Computed values

PBEsol on HSE06 geometries predicts that nickel replacing titanium (NiTi) in rutile (TiO2) (charge -1, spin 1/2, about C2h symmetry, nucleus: Ni with 6 O at 1.91 to 2.05 Å, part of the defect and with the most spin) (remark: transition-metal guests' couplings missed their lab check; much of the isotropic part may be the PAW potential's error; the orbital term is left out, and may be large) has an A_iso(⁶¹Ni) of 34.7 MHz.